## C4H4BaO6 (space group P2_1/c)
r2SCAN+rVV10 shifted to the HSE06 gap results
RI at 589 nm (vibration direction 25° from a): 1.65
index of refraction along b at a wavelength of 589 nm: 1.68
n (λ = 589 nm, E at 23° to c): 1.72

## Ca2Rh4SnSb3 (space group P-4m2)
r²SCAN results
N(E_F) with SOC: 0.49 per eV per atom

## Fr2TlEuF6 (space group Fm-3m)
r²SCAN results
electric field gradient (EFG) V_zz at francium nuclei: 0.79 ×10²¹ V/m²
asymmetry parameter of the electric field gradient at Fr: 0.01
electric field gradient (EFG) V_zz at thallium nuclei: -1.63 ×10²¹ V/m²
asymmetry parameter of the electric field gradient at Tl: 0.01
electric field gradient (EFG) V_zz at fluorine nuclei: 1.27 ×10²¹ V/m²
asymmetry parameter of the electric field gradient at F: 0.14

## CaYRh2In4 (space group Amm2)
r²SCAN results
minimum rhodium–indium bond distance d_min: 2.76 angstrom
minimum calcium–rhodium bond distance d_min: 2.86 angstrom
minimum yttrium–rhodium bond distance d_min: 2.88 angstrom